Formula, Space group, Method, Result
Ti2Fe3As2, R3m, r2SCAN shifted to the HSE06 gap, "static refractive index n(0) 4.61; high-frequency relative permittivity 21.3; real refractive index (589 nm) 6.92; birefringence Δn at long wavelengths 0.071; double refraction for 589 nm light 0.225; E_onset (direct absorption, α = 1/μm) 1.84 eV"
monoclinic SrGaPuO5, C2/c, r2SCAN shifted to the HSE06 gap, "static refractive index n(0) 1.99; high-frequency relative permittivity 3.94; real refractive index (589 nm) 2.06; birefringence Δn at long wavelengths 0.078; double refraction for 589 nm light 0.122; E_onset (direct absorption, α = 1/μm) 2.85 eV"
rhombohedral KTaI3Cl3, R3m, r2SCAN shifted to the HSE06 gap + SOC, "static refractive index n(0) 2.14; high-frequency relative permittivity 4.57; real refractive index (589 nm) 2.53; birefringence Δn at long wavelengths 0.111; double refraction for 589 nm light 0.248; E_onset (direct absorption, α = 1/μm) 1.74 eV"
cubic IrPS, P2_13, r2SCAN shifted to the HSE06 gap, "static refractive index n(0) 3.47; high-frequency relative permittivity 12.0; real refractive index (589 nm) 3.78; Abbe coefficient 9.7; E_onset (direct absorption, α = 1/μm) 3.20 eV; calculated absorption onset relative to the band gap 0.49 eV"